First-principles data

When a CoPTe(0 1 0) slab [P2_1/c, #14] (14.4 Å film) is calculated with mBEEF (remark: doubtful: it includes the strain energy of another functional's geometry), the E_surf is 1.04 J m⁻².
We ran DFT-r2SCAN on the (100) surface of BaPt4Al4 [I4/m] (8.7 Å film) and found that its mean NN distance is 2.542 Å, its film thickness (nucleus to nucleus) is 7.658 Å and its shortest interatomic contact is 2.429 Å.
We ran AM05 on Sr2MgPd3Ge4 [P-4m2] and found that its average DOS within approximately ±0.4 eV of the Fermi level is 0.487 states/eV per atom.
When a LiMgCl2Br(1 0 0) slab [P2_1/m, #11] (12.5 Å film) is calculated with DFT-PBEsol, the E_surf is 0.22 J m⁻².
When a Ba2Sr6Au(1 1 1) slab [Fm-3m, #225] (21.1 Å film) is calculated with DFT-r2SCAN, the E_surf is 0.33 J m⁻².
We ran DFT-PBEsol on BaAlSiF [P4/nmm] (remark: without LO-TO splitting) and found that its top zone-centre optical mode is 377 cm-1.
When a neutral Ca_Lu center in CaLu2O4 [Fd-3m, #227] (28-atom cell, from the pure elements) is calculated with r2SCAN+rVV10, the defect formation enthalpy ΔHf is 4.13 eV.
We ran BEEF-vdW on a Fe7Ga3(1 1 0) slab [C2/m, #12] (10.5 Å film) and found that its work function is 4.43 eV.
We ran PET-OMAD-S (machine-learned potential) on a neutral Sc vacancy (3-fold site) in Sc4SeS2 [R-3m] (28-atom cell, from the pure elements) and found that its defect formation enthalpy ΔHf is 2.23 eV.
When a neutral F vacancy (site 3 of 3) in ScInCrF6 [C2] (27-atom cell) is calculated with optPBE-vdW, the total magnetic moment per cell is 13 μ_B and the maximum site-projected spin moment is 3.985 μ_B.
We ran DFT-HSE06 on Cl substituting for S (next to 2 Cd and 2 Zn) in Cd3Zn3S2Se4 [Pm] (1 in 4) and found that its calculated largest gap near EF is 1.492 eV and its calculated energy separation between the highest filled and lowest empty states is 0.000 eV.
When a neutral v_Cr center in CrIr3 [P6_3/mmc, #194] (24-atom cell) is calculated with r2SCAN+rVV10, the average DOS within approximately ±0.4 eV of the Fermi level is 0.833 states/eV per atom, the spin polarization near the Fermi level is 23.35 % and the maximum site-projected spin moment is 2.093 μ_B.
We ran DFT-r2SCAN on a NbAu2(0 0 1) slab [Cmcm, #63] (12.0 Å film) and found that its average DOS within approximately ±0.2 eV of the Fermi level is 0.514 states/eV per atom.
We ran DFT-r2SCAN on a BaMgAsH(1 0 1) slab [P4/nmm, #129] (11.9 Å film) and found that its E_surf is 0.72 J m⁻².
When ZnInGeN3 [P2_1, #4] is calculated with RS-DDH, the calculated largest gap near EF is 2.170 eV and the calculated energy separation between the highest filled and lowest empty states is 2.170 eV.
We ran DFT-HSE06 on a neutral S vacancy (next to 2 Mo and 1 W) in a sheet of ZrWMoS6 (27-atom cell, from the pure elements) (remark: doubtful: it includes the strain energy of another functional's geometry) and found that its defect formation enthalpy ΔHf is 3.23 eV.
When ThPbI6 [P-31c, #163] is calculated with DFT-PBEsol, the volume is 43.7 Å³/atom.
We ran DFT-PBEsol on a neutral v_O center (site 1 of 3) in SnAl2O4 [Ama2, #40] (42-atom cell, from the pure elements) and found that its defect formation enthalpy ΔHf is 5.64 eV.
When a neutral Ba vacancy (13-fold site) in Ba2SrMg [P4mm] (32-atom cell, from the pure elements) is calculated with mBEEF, the defect formation enthalpy ΔHf is 1.40 eV.
We ran r2SCAN+SOC on a Rh6Al2B(1 1 1) slab [Fm-3m, #225] (4.5 Å film) and found that its E_surf is 2.15 J m⁻².
When a neutral As vacancy in zinc-blende AlAs [F-43m] (54-atom cell) is calculated with HSEsol, the maximum site-projected spin moment is 0.048 μ_B.
We ran DFT-HSE06 on Nb substituting for V in MgCu2V2O8 [C2/m] (1 in 4) (remark: not the ground state) and found that its total magnetic moment per cell is 4 μ_B and its maximum site-projected spin moment is 0.734 μ_B.
We ran DFT-PBEsol on a Sb_Pb center in RbPbAs [P6_3mc, #186] (1 in 8) and found that its calculated energy separation between the highest filled and lowest empty states is 0.000 eV.
When a Sc_Ta center (site 2 of 3) in ZrTaC2 [P3m1, #156] (1 in 9) is calculated with SG4, the average DOS within approximately ±0.4 eV of the Fermi level is 0.260 states/eV per atom.